Ra2MnBr6 (P21/c, No. 14)
functional: r2SCAN+U+rVV10
maximum spin moment within an atomic sphere: 4.54 μB
average spin splitting in the highest 1 eV of occupied states: 0.010 eV
mean spin splitting ⟨ΔE_s⟩ of the empty bands (lowest 1 eV): 0.009 eV
energy by which the best altermagnetic configuration is favored over the best non-altermagnetic one: 0.3 meV per magnetic atom